Calculated properties

* cryolite-type GaNa3F6, (10-1) face, terminated by F over F, F and Na: r2SCAN filled surface-state position with respect to the VB maximum 1.82 eV, energy separation of unfilled surface states below the conduction-band bottom 0.21 eV, isotropic part of the surface stress tensor (positive for tension) 0.9 N/m
* Ba2Sn [Pnma], (101) surface, ending in BaSn over Ba: r2SCAN filled surface-state position with respect to the VB maximum 0.11 eV, isotropic part of the surface stress tensor (positive for tension) 0.1 N/m
* Aurivillius-phase Nb2Bi2BaO9, (102) face, terminated by NbO3 over Bi: r2SCAN filled surface-state position with respect to the VB maximum 0.44 eV, energy separation of unfilled surface states below the conduction-band bottom 1.16 eV, isotropic part of the surface stress tensor (positive for tension) 0.2 N/m
* OsPr2NaO6 [P2_1/c, monoclinic], (010) face, terminated by O over O and Pr: r2SCAN (remark: 4f levels left out) filled surface-state position with respect to the VB maximum 0.27 eV, isotropic part of the surface stress tensor (positive for tension) 0.0 N/m